Calculated properties

r2SCAN meta-GGA predicts that InCaI3 [R3m] (remark: doubtful) has a hole mass (harmonic mean over directions) of 1.174 m_e.